r2SCAN+D4 gives the (0001) face of Bi2S3 (bismuth sulfide) (space group R-3c, #167) (9.3 Å film) a γ_surf of 0.44 J/m². AM05 predicts that the point defect H_O in bixbyite yttrium oxide (1 in 24) has a total spin moment per cell of 1 μ_B and a highest spin magnetic moment among all atomic sites of 0.229 μ_B. HISS predicts that the point defect F_O (site 5 of 8) in USrSe2O8 (space group P-1, #2) (1 in 16) (remark: doubtful) has a theoretical largest Eg near the Fermi energy of 3.068 eV. vdW-DF-C09 predicts that a NiGe4(101) slab (space group P4/nbm, #125) (5.7 Å film) has an electron work function of 4.43 eV. PBEsol predicts that a TiPo(10-10) slab (space group P6_3/mmc, #194) (9.7 Å film) has a γ_surf of 0.67 J/m². vdW-DF3-opt1 predicts that Ge2SbS3 (space group P2_1/m, #11) has a D(E) averaged from about 0.4 eV below to about 0.4 eV above EF of 0.202 states/eV per atom. optB88-vdW predicts that the point defect Zr_Hf (site 5 of 5) in Ti2Hf5C3N4 (space group R3m, #160) (20% Zr) has a D(E) averaged from about 0.4 eV below to about 0.4 eV above EF of 0.279 states/eV per atom. MACE-MPA-0 (machine-learned potential) predicts that AlRu2LaO6 (space group Pmn2_1, #31) has a V/N of 11.2 Å3/atom. MACE-MPA-0 (machine-learned potential) predicts that Sb substituting for Si (site 1 of 2) in Ti2SiMoC4 (space group P3m1) (1 in 6) has a substitution energy E_sub of 1.64 eV. r²SCAN predicts that the point defect Se_Te⁰ in Zn3Se2Te (space group P3m1, #156) (24-atom cell, from the pure elements) has a ΔEf of -0.66 eV. optPBE-vdW predicts that FeAs4 (space group C2/m) has a D(E) averaged from about 0.2 eV below to about 0.2 eV above EF of 0.112 states/eV per atom. PBEsol predicts that TiMoCo3Pt3 (space group P-4m2) has a V/N of 13.3 Å3/atom.